DFT results

* Li1 O4 Sc1 Zn2 (Ama2, No. 40): MACE-MPA-0 (machine-learned potential) shear sound speed (polycrystalline) 3.152 km/s, elastic Debye temperature θ_D 453.8 K
* Pb2PtO2F2 (I4/mmm): SevenNet-l3i5 (machine-learned potential) (remark: without LO-TO splitting) highest optical phonon frequency at Γ 554 1/cm
* α-Ga2O3 (R-3c), +2.4% biaxial strain in the (10-10) plane, other dimensions held: GLLB-SC calculated minimum direct band gap 4.460 eV; vs expt.: unstrained Ga2O3 (α (corundum), R-3c): smallest direct gap = 5.3 eV
* Co1 Pt2 (I4/mmm, No. 139), +2% (001) biaxial strain: DFT-r2SCAN DOS within ~0.2 eV of E_F 0.715 states/eV per atom, mean Fermi velocity ⟨v_F⟩ 5.018 10⁵ m/s, electron spin polarization in an energy window around E_F -52.89 %, maximum spin magnetic moment on a single atom 2.210 μ_B